CuPtF6 (R-3), -1% uniaxial strain along [0001]
functional: PBEsol+DMFT
largest lasting magnetic moment of any d shell in the paramagnetic regime: 0.950 μB
instantaneous d-shell moment (maximum over sites): 0.985 μB

RbTlHgS2 (P2/c)
functional: DFT-r2SCAN
atomic volume: 34.1 Å^3/atom

LaSr4 (R-3m)
functional: PET-OMAD-S (machine-learned potential)
polycrystalline shear modulus in the Voigt-Reuss-Hill approximation: 16.76 GPa
Young's modulus E in the Hill approximation: 37.04 GPa
single-crystal elastic constant C11: 40.81 GPa
single-crystal elastic constant C12: 4.70 GPa
single-crystal elastic constant C13: 1.77 GPa
single-crystal elastic constant C33: 42.67 GPa

Hf5Zn (P4/mmm)
functional: DFT-HSE06
atomic volume: 21.5 Å^3/atom